DFT results

* rhombohedral NiSnB2O6 (R-3): r²SCAN+U energy of formation -2.20 eV/atom
* Ge5S6 (C2/m): r²SCAN+D4 energy of formation -0.30 eV/atom
* orthorhombic Cu2Ca3O5 (Immm): r²SCAN+U energy of formation -2.31 eV/atom
* orthorhombic Ga2MgSiN4 (Pmn21): r2SCAN energy of formation -1.00 eV/atom